Calculated properties

1. CuPS3 (P42/mnm): r2SCAN shifted to the HSE06 gap calculated offset of the absorption onset above the band gap 0.32 eV, absorption threshold for vertical transitions at α = 10 μm⁻¹ 2.74 eV, absorption coefficient at 589 nm from direct transitions 0.00 per μm, ideal PCE at 0.5 μm absorber thickness (direct transitions only) 10.9 %
2. Li3Gd(BO3)2 (P21/c): r²SCAN 5d orbital population per Gd atom (occupied states) 1.2, occupied Gd 5d band center relative to the valence band maximum -2.88 eV, 4f orbital population per Gd atom (occupied states) 7.1, occupied Gd 4f band center relative to the valence band maximum -2.25 eV, 2p orbital population per B atom (occupied states) 1.0, occupied B 2p band center relative to the valence band maximum -4.11 eV
3. FeAlF6 (R-3): r2SCAN+U maximum sphere-projected spin moment 4.13 Bohr magnetons
4. C14H19NO4S (P21): r2SCAN+rVV10 absolute value of the nuclear quadrupole coupling constant of sulfur 46.9 MHz, highest zero-field quadrupole resonance frequency of the S nuclei 24.7 MHz
5. SmAuBi2 (P4/nmm): r2SCAN+rVV10 L* value 84, CIELAB a* -1, b* 2, chroma (C*ab) 2
6. Ba3GaAs3 (Cmce): r2SCAN+rVV10 average QTAIM atomic volume of Ba 29.8 Å^3, average QTAIM atomic volume of Ga 15.6 Å^3, average QTAIM atomic volume of As 40.6 Å^3
7. Cu2HgI2Cl2 (P2): r2SCAN+rVV10 electron effective mass m* 0.29 m_e
8. BaV2TeO8 (P21/c): r²SCAN barium electric field gradient (Vzz) -9.83 ×10²¹ V/m², (Vxx − Vyy)/Vzz at the Ba site 0.56, absolute value of the nuclear quadrupole coupling constant of barium 56.1 MHz, highest zero-field quadrupole resonance frequency of the Ba nuclei 29.5 MHz, tellurium electric field gradient (Vzz) -45.3 ×10²¹ V/m², (Vxx − Vyy)/Vzz at the Te site 0.10